{"compound": "reactant complex of the gas-phase abstraction Rh(C2H4)2(acac) + CH3 → Rh(CH3C(O)CHC(CH2)O)(C2H4)2 + CH4", "system": "doublet; acac: acetylacetonate", "method": "ωB97X-D3(BJ)", "entropy at 298 K and 1 bar relative to the separated reactants [J/(mol K)]": -145.6, "Rh-C distance (additional bond between the two reactants) [Å]": 2.16, "Rh-C Mayer bond order (additional bond between the two reactants)": 0.87, "total Hirshfeld charge on the first reactant's atoms [e]": 0.16, "net spin population on the first reactant's atoms": 0.71}
{"compound": "bare W(110)", "system": "F atom (bonded to 3 W of the surface) of reacted HF (split into F (on W) and H (on W)), coverage 0.88 per nm²", "method": "RPBE ΔSCF on r2SCAN+rVV10 geometries", "remark": "not checked against measurements; other products may be lower", "core-level F 1s binding-energy shift (relative to F bonded to H in gaseous HF, after adding the adsorbate-free surface's work function) [eV]": -4.83}
{"compound": "Pca2₁ Hf0.5Zr0.5O2 with 6.25% Gd on cation sites, compensated by vacancies on 1.56% of O sites", "system": "(001)-oriented film, ε = +2% (biaxial), one Hf15Zr15Gd2O63 special quasirandom structure, monodomain, x1 along the long cell axis, x3 along P referenced to fluorite", "method": "DFT-PBEsol", "remark": "not checked against measurements", "piezoelectric constant d33,f of a clamped film (along its normal) [pm/V]": -6.06}
{"compound": "amorphous SiO2 with a surface OH density of 4.1 nm⁻²", "system": "surface O atom (bonded to Si, and to Ga of the adsorbate; 1.2 Å below the adsorbate-free surface's top heavy atom; one of 2 alike) beside the adsorbed product of the step O-H* + O-GaMe2* → (O)2GaMe* + CH4 (earlier: GaMe3 binds at O-H and loses Me as CH4), surface coverage 0.69 nm⁻²", "method": "r2SCAN ΔSCF on r2SCAN+rVV10 geometries", "remark": "its lab check passed, but had no case like this; one small patch, and a learned potential made the glass; the surface is metastable, as it has a lower form; the product may have lower forms", "core-level O 1s binding energy (from the vacuum level of the adsorbate-free surface, calibrated to one measured line) [eV]": 537.05, "core-level O 1s binding-energy shift (relative to the substrate's own line) [eV]": -1.16, "initial-state part of the O 1s shift (relative to the substrate's own line) [eV]": -0.86, "final-state (screening) part of the O 1s shift (relative to the substrate's own line) [eV]": -0.30}
{"compound": "gas-phase dissociative ionization e⁻ + ZnMe(SiCl3) → ZnMe + SiCl3⁺ + 2 e⁻", "method": "PBE0-D3(BJ)//ωB97X-D3(BJ)", "remark": "not checked against measurements", "thermochemical threshold energy at 0 K [eV]": 10.94}
{"compound": "cleavage of the Sn–O bond in the tin-oxo resist model cluster Sn(OH)3-OSn(OH)2CH3 by aqueous H3PO4", "system": "with 3 extra explicit water molecules and 1 M etchant, route where the new group first attaches to the metal", "method": "ωB97M-V/SMD//B3LYP-D4", "remark": "this method missed its lab check; rough, as its top isn't a saddle; the metal has fewer neighbors than in many solids, so may react far more easily than its film; the metal may hold too few waters; ωB97M-V's barriers on metals are below measured ones; forms with a further bridge, which can be much lower, were left out", "Gibbs energy barrier at 25 °C (largest rise from the reactants or any minimum reached first) [kJ/mol]": 52.2, "log10 of the Eyring rate per bond in s⁻¹ (25 °C, 1 mol/L of etchant)": 3.7}
{"compound": "gaseous MoMe3⁺", "system": "triplet, cation of: trimethylmolybdenum", "method": "ωB97M-V//ωB97X-D3(BJ)", "remark": "the singlet is spin-contaminated, so the true gap is probably about twice this", "electronic energy of the singlet relative to the triplet [eV]": 0.24}
{"compound": "amorphous In-Ga-Zn oxide (In:Ga:Zn = 2:1:1)", "system": "In atom (neighbours O at 2.10, 2.13, 2.15, 2.22 and 2.23 Å; nearest metal Ga at 2.99 Å; 4.42 Å from the defect) at an O vacancy (charge +1; the missing O was bonded to 3 In; nearest metals In at 1.8 Å, In at 2.1 Å, In at 2.3 Å, In at 3.1 Å and Ga at 3.3 Å)", "method": "DFT-r2SCAN", "remark": "a learned potential made the glass; it may ionize in a larger cell; this form is never the stable one in HSE06", "net s spin on the atom (in its PAW sphere) [electrons]": 0.011, "net p spin on the atom (in its PAW sphere) [electrons]": 0.006, "net d spin on the atom (in its PAW sphere) [electrons]": 0.001}